First-principles data

Compound  Theory  Remark  Result
amorphous Co65B22Zr13  r2SCAN  a learned potential made the glass  harmonic heat capacity (100 K) 0.218 J/(g K); harmonic heat capacity (150 K) 0.303 J/(g K); harmonic heat capacity (200 K) 0.354 J/(g K); harmonic heat capacity (250 K) 0.387 J/(g K); harmonic heat capacity (300 K) 0.408 J/(g K); harmonic heat capacity (400 K) 0.434 J/(g K)
amorphous Si-Se (50 at.% Se, balance Si)  r²SCAN+rVV10  a learned potential made the glass  harmonic heat capacity (500 K) 0.441 J/(g K); harmonic heat capacity (600 K) 0.449 J/(g K)
amorphous S0.62Si0.23Te0.1Sb0.05  r²SCAN+rVV10  a learned potential made the glass  harmonic heat capacity (100 K) 0.267 J/(g K); harmonic heat capacity (150 K) 0.347 J/(g K); harmonic heat capacity (200 K) 0.403 J/(g K); harmonic heat capacity (250 K) 0.442 J/(g K); harmonic heat capacity (300 K) 0.469 J/(g K); harmonic heat capacity (400 K) 0.500 J/(g K)
amorphous InSnOx (In:Sn = 60:40)  r²SCAN+rVV10  a learned potential made the glass  harmonic heat capacity (500 K) 0.423 J/(g K); harmonic heat capacity (600 K) 0.436 J/(g K)
amorphous As47Ge13Se40  r²SCAN+rVV10  a learned potential made the glass  harmonic heat capacity (500 K) 0.321 J/(g K); harmonic heat capacity (600 K) 0.323 J/(g K)
amorphous As49Te51  r²SCAN+rVV10  a learned potential made the glass  harmonic heat capacity (500 K) 0.242 J/(g K); harmonic heat capacity (600 K) 0.243 J/(g K)
amorphous Ta0.77Y0.23Ox  r²SCAN+rVV10  a learned potential made the glass  harmonic heat capacity (100 K) 0.135 J/(g K); harmonic heat capacity (150 K) 0.198 J/(g K); harmonic heat capacity (200 K) 0.247 J/(g K); harmonic heat capacity (250 K) 0.283 J/(g K); harmonic heat capacity (300 K) 0.311 J/(g K); harmonic heat capacity (400 K) 0.347 J/(g K)
amorphous silicon barium aluminum oxynitride (Si0.76Ba0.14Al0.1O1.408N0.268)  r²SCAN+rVV10  a learned potential made the glass  harmonic heat capacity (100 K) 0.223 J/(g K); harmonic heat capacity (150 K) 0.340 J/(g K); harmonic heat capacity (200 K) 0.440 J/(g K); harmonic heat capacity (250 K) 0.523 J/(g K); harmonic heat capacity (300 K) 0.594 J/(g K); harmonic heat capacity (400 K) 0.699 J/(g K)
amorphous silicon aluminum zirconium boron oxynitride (Si0.61Al0.15Zr0.13B0.11O0.84N0.687)  r²SCAN+rVV10  a learned potential made the glass  harmonic heat capacity (500 K) 0.868 J/(g K); harmonic heat capacity (600 K) 0.926 J/(g K)
amorphous Ta56Sc44 oxide  r²SCAN+rVV10  a learned potential made the glass  harmonic heat capacity (100 K) 0.148 J/(g K); harmonic heat capacity (150 K) 0.226 J/(g K); harmonic heat capacity (200 K) 0.287 J/(g K); harmonic heat capacity (250 K) 0.333 J/(g K); harmonic heat capacity (300 K) 0.367 J/(g K); harmonic heat capacity (400 K) 0.411 J/(g K)
amorphous Ti0.73Al0.27O1.87  r²SCAN+rVV10  a learned potential made the glass  harmonic heat capacity (500 K) 0.858 J/(g K); harmonic heat capacity (600 K) 0.895 J/(g K)
amorphous Se0.37S0.35Ge0.28  r²SCAN+rVV10  a learned potential made the glass  harmonic heat capacity (100 K) 0.239 J/(g K); harmonic heat capacity (150 K) 0.301 J/(g K); harmonic heat capacity (200 K) 0.338 J/(g K); harmonic heat capacity (250 K) 0.360 J/(g K); harmonic heat capacity (300 K) 0.374 J/(g K); harmonic heat capacity (400 K) 0.389 J/(g K)